DFT results

SOGGA gives Zn2Co3Nb2 [No. 166] (remark: doubtful: it includes the strain energy of another functional's geometry) a formation energy of -0.11 eV per atom.
MACE-MPA-0 (machine-learned potential) gives CdSnGe2O6 [C2/c] a formation energy of -1.58 eV per atom.
r2SCAN+SOC gives Pd2Ca2Ge [No. 15] (remark: doubtful: it includes the strain energy of another functional's geometry) a formation energy of -0.80 eV per atom.
PET-OMat-S (machine-learned potential) predicts that Au5Ba2Sb2As [No. 115] has a formation energy of -0.49 eV per atom.